Simulation summary

Formula, Symmetry, Functional, Result
Ni3P2Se8, No. 164, r2SCAN+rVV10, electron mass (in the ab plane) 0.32 m_e; electron mass (along c) 0.47 m_e
CaTiWO6, No. 163, DFT (r2SCAN), electron mass (in the ab plane) 9.5 m_e; electron mass (along c) 36 m_e
Cs3Bi2ScS6, No. 12, r2SCAN+rVV10, electron mass (at 2° from a) 0.38 m_e; electron mass (along b) 0.42 m_e; electron mass (at 2° from the normal to the ab plane) 3.5 m_e
K2NpGeS4, No. 10, r2SCAN+rVV10, electron mass (along b) 3.0 m_e
Li2SnSiS4, No. 8, DFT (r2SCAN), electron mass (at 9° from c) 0.33 m_e; electron mass (along b) 1.1 m_e; electron mass (at 9° from the normal to the bc plane) 2.3 m_e
In2UI4Cl2, No. 12, r2SCAN+rVV10, electron mass (at 24° from [101]) 2.5 m_e; electron mass (along b) 4.9 m_e; electron mass (at 14° from [10−1]) 30 m_e
Na2TlLaF8, No. 47, DFT (r2SCAN), electron mass (along a) 0.77 m_e; electron mass (along b) 1.1 m_e; electron mass (along c) 1.5 m_e
CsBa2YBr8, No. 10, r2SCAN+rVV10, electron mass (at 3° from the normal to the ab plane) 0.73 m_e; electron mass (at 3° from a) 4.3 m_e; electron mass (along b) 15 m_e
Rb2Ge3P3, No. 12, r2SCAN+rVV10, electron mass (along b) 0.50 m_e; electron mass (at 14° from the normal to the bc plane) 1.1 m_e; electron mass (at 14° from c) 2.4 m_e
InVSe3, P21/m, DFT (r2SCAN), electron mass (at 11° from a) 0.31 m_e; electron mass (along b) 0.55 m_e; electron mass (at 11° from the normal to the ab plane) 1.6 m_e
LaY7O12, No. 24, DFT (r2SCAN), electron mass (along a) 0.60 m_e; electron mass (along c) 0.63 m_e; electron mass (along b) 0.63 m_e
Tl3Ca2OsO6, No. 12, DFT (r2SCAN), electron mass (along a) 0.16 m_e; electron mass (along b) 0.90 m_e; electron mass (normal to the ab plane) 3.4 m_e
CH3Br, No. 36, r2SCAN+rVV10, electron mass (along b) 0.72 m_e; electron mass (along c) 0.86 m_e; electron mass (along a) 1.1 m_e
Chevrel-phase MgMo3Se4, No. 2, DFT (r2SCAN), electron mass (at 13° from b) 0.77 m_e; electron mass (at 22° from c) 1.6 m_e; electron mass (at 25° from the normal to the bc plane) 3.9 m_e
SrCa2ZnSe4, No. 63, r2SCAN+rVV10, electron mass (along a) 0.20 m_e; electron mass (along b) 0.79 m_e; electron mass (along c) 0.87 m_e
ferric titanate, No. 36, r2SCAN+U, electron mass (along a) 9.9 m_e; electron mass (along b) 31 m_e; electron mass (along c) 41 m_e
BaCrUO6, No. 5, r2SCAN+U, electron mass (along b) 2.4 m_e; electron mass (at 4° from the normal to the bc plane) 8.2 m_e
Na3TaSe3S, R3m, r2SCAN+rVV10, electron mass (in the ab plane) 2.8 m_e; electron mass (along c) 2.7 m_e
NaTlMnBr4, No. 11, r2SCAN+U+rVV10, electron mass (at 5° from c) 0.73 m_e; electron mass (at 5° from the normal to the bc plane) 4.8 m_e; electron mass (along b) 6.1 m_e
Ca2Zn2P3, No. 12, DFT (r2SCAN), electron mass (along b) 0.24 m_e; electron mass (at 8° from the normal to the bc plane) 0.71 m_e; electron mass (at 8° from c) 2.4 m_e
La2SnS5, No. 55, DFT (r2SCAN), electron mass (along a) 0.21 m_e; electron mass (along c) 0.21 m_e; electron mass (along b) 0.22 m_e
CaAcAlS4, No. 11, DFT (r2SCAN), electron mass (along c) 0.38 m_e; electron mass (normal to the bc plane) 0.51 m_e; electron mass (along b) 0.71 m_e
BaMn(CO3)F2, P63/m, r2SCAN+U, electron mass (in the ab plane) 2.9 m_e; electron mass (along c) 5.8 m_e
Rb2NpBr2Cl4, No. 139, r2SCAN+rVV10, electron mass (in the ab plane) 15 m_e
MgAlVO4, Imma, r2SCAN+U, electron mass (along c) 3.3 m_e; electron mass (along b) 3.7 m_e; electron mass (along a) 6.0 m_e
VOF3, Cm, r2SCAN+rVV10, electron mass (at 11° from a) 17 m_e; electron mass (along b) 45 m_e
C26H32Cl2MnN4O2, No. 2, r2SCAN+rVV10, electron mass (at 3° from a) 2.3 m_e; electron mass (at 10° from c) 12 m_e; electron mass (at 9° from the normal to the ac plane) 27 m_e
C10H5IO3, No. 2, r2SCAN+rVV10, electron mass (at 10° from b) 4.7 m_e; electron mass (at 15° from the normal to the ab plane) 9.9 m_e; electron mass (at 14° from the normal to the bc plane) 32 m_e
C13H14ClN, P21, r2SCAN+rVV10, electron mass (along b) 3.3 m_e; electron mass (along a) 3.5 m_e; electron mass (normal to the ab plane) 17 m_e
BaPd(SeO3)2, No. 15, DFT (r2SCAN), electron mass (along b) 1.2 m_e
FeTe3O7Br, No. 14, r2SCAN+U, electron mass (along c) 23 m_e
RbCdRuCl6, No. 5, r2SCAN+rVV10, electron mass (along c) 8.4 m_e; electron mass (along b) 29 m_e